Computed values

When MoSi2O9As [Ccc2, No. 37] is calculated with HSE06, the E_f is -2.1 eV atom⁻¹.
We ran r2SCAN on MnNbH [P4/nmm, No. 129] and found that its E_f is -0.1 eV atom⁻¹.